DFT results

| crystal | case | theory | Mg-C distance (center to ligand) [Å] | Mg-Si distance [Å] | Cp-Mg-Si angle [degrees] |
|---|---|---|---|---|---|
| gaseous MgCp(SiMe3) | name: (cyclopentadienyl)(trimethylsilyl)magnesium | ωB97X-D3(BJ) | 2.328 | 2.555 | 180 |